First-principles data

Compound, measured, Method, Transverse wave speed c_T in a polycrystalline solid [km s⁻¹], Debye temperature derived from elastic moduli [K]
wurtzite AlSb, "AlSb (F-43m): transverse speed of sound = 2.84 km/s, Debye temperature = 292 K", GGA-PBEsol, 2.593, 279.4